r²SCAN gives W on Hf's site next to a vacancy of Hf in monoclinic HfO2 (space group P21/c) (in its lowest form at each charge) (remark: not checked against measurements) a lowest principal value of the elastic dipole tensor for q = -2, E<sub>F</sub> = E<sub>VBM</sub> (positive = expansive) of -5.0 eV, a middle of the three eigenvalues of the elastic dipole P, charge state q = -2, Fermi level pinned at the VBM, P > 0 for expansion of -3.3 eV and a maximum eigenvalue of the elastic dipole tensor P<sub>ij</sub> for q = -2 and E<sub>F</sub> = E<sub>VBM</sub> (positive = expansive) of 7.6 eV.

r²SCAN predicts that a B–B defect pair (B<sub>Si</sub>–B<sub>Si</sub>) in 3C-SiC (space group F-43m) (minimum-energy configuration at every charge state) (remark: not checked against measurements) has a minimum principal component of the elastic dipole tensor for q = 0 (positive = expansive) of -19.0 eV, a P<sub>2</sub> (q = 0), elastic dipole tensor eigenvalue with P<sub>1</sub> ≤ P<sub>2</sub> ≤ P<sub>3</sub> (positive for expansion) of -16.1 eV and an elastic dipole tensor, max. principal value (q = 0, > 0 for expansion) of -6.2 eV.